Simulation summary

## hexagonal CrSi₂(0001), 8.5 Å film
PET-OMat-S (machine-learned potential) results
E_surf: 1.68 J/m^2

## BiSeCl in Pnma, (001) surface, 11.7 Å film
DFT-LDA results
remark: doubtful: it includes the strain energy of another functional's geometry
E_surf: 0.13 J/m^2

## CuAl2-type Ta₂Ni(101), 3.8 Å film
MACE-MPA-0 (machine-learned potential) results
E_surf: 2.59 J/m^2

## CSi2 in Imm2, (100) surface, 9.7 Å film
GGA-PBE results
E_surf: 1.47 J/m^2

## trigonal WMoN₂(112̄0) in P3m1, #156, 4.4 Å film
GGA-PBEsol results
E_surf: 1.62 J/m^2

## NbAl12 in Im-3, (001) surface, 3.8 Å film
PET-MAD-S 1.6 (machine-learned potential) results
E_surf: 1.26 J/m^2

## orthorhombic VWGe₂Si₂(010) in Cmmm, #65, 4.0 Å film
GGA-PBE results
E_surf: 1.70 J/m^2

## MoPt2-type VPt2 in Immm, (001) surface, 8.4 Å film
GGA-PBEsol results
remark: doubtful: it includes the strain energy of another functional's geometry
E_surf: 2.66 J/m^2